CCSD(T)//ωB97X-D3(BJ) gives the formation of the MoHCl3⁺/Cl⁻ ion pair in electron collisions with free MoHCl4 molecules (remark: not checked against measurements) a thermochemical threshold energy at 0 K of 7.63 eV.
r2SCAN-D4//ωB97X-D3(BJ) predicts that the gas-phase dissociative ionization e⁻ + SiH3Me → SiH3⁺ + CH3 + 2 e⁻ (remark: not checked against measurements) has a thermochemical threshold energy at 0 K of 11.79 eV.
B2GP-PLYP-D3(BJ)//ωB97X-D3(BJ) gives the gas-phase dissociative ionization e⁻ + AlBrI → AlI + Br⁺ + 2 e⁻ (remark: not checked against measurements) a thermochemical threshold energy at 0 K of 14.09 eV.
ωB97M-V//ωB97X-D3(BJ) gives the gas-phase ion-pair formation e⁻ + Co(MeCp)(CO)2 → Co(MeCp)(CO)⁻ + CO⁺ + e⁻ (remark: not checked against measurements; the double hybrid and the other functionals disagree; spin-contaminated) a thermochemical threshold energy at 0 K of 14.58 eV.
ωB97M-V//ωB97X-D3(BJ) predicts that the gas-phase dissociative ionization e⁻ + GaCl2(OSiMe3) → GaCl(OSiMe3) + Cl⁺ + 2 e⁻ (remark: not checked against measurements) has a thermochemical threshold energy at 0 K of 17.21 eV.
CCSD(T)//ωB97X-D3(BJ) predicts that the gas-phase reaction e + CCl → Cl⁺ + C + 2e (remark: not checked against measurements) has a thermochemical threshold energy at 0 K of 16.97 eV.
r2SCAN-D4//ωB97X-D3(BJ) gives the dissociative attachment process e + ZrOF2 → F + ZrOF⁻ in the gas phase (remark: not checked against measurements) a thermochemical threshold energy at 0 K of 5.11 eV.
CCSD(T)//ωB97X-D3(BJ) gives the gas-phase dissociative ionization e⁻ + ZnMe(OMe) → ZnMe⁺ + OCH3 + 2 e⁻ (remark: not checked against measurements) a thermochemical threshold energy at 0 K of 11.13 eV.
ωB97M-V//ωB97X-D3(BJ) predicts that the gas-phase dissociative ionization e⁻ + TiCp(NH2)3 → TiCp(NH2)2⁺ + NH2 + 2 e⁻ (remark: not checked against measurements) has a thermochemical threshold energy at 0 K of 9.37 eV.
CCSD(T)//ωB97X-D3(BJ) gives the gas-phase ion-pair formation e⁻ + Ge(SH) → Ge⁺ + SH⁻ + e⁻ (remark: not checked against measurements) a thermochemical threshold energy at 0 K of 8.81 eV.
ωB97M-V//ωB97X-D3(BJ) gives the gas-phase reaction e + RhH(PF3)4 → PF3⁺ + RhH(PF3)3 + 2e (remark: not checked against measurements) a thermochemical threshold energy at 0 K of 12.69 eV.
ωB97M-V//ωB97X-D3(BJ) gives the gas-phase ion-pair formation e⁻ + Rh(Me-amd)(CO) → Rh(Me-amd)⁻ + CO⁺ + e⁻ (Me-amd: N,N'-dimethylacetamidinato) (remark: not checked against measurements; a ground state's spin is unsure) a thermochemical threshold energy at 0 K of 16.10 eV.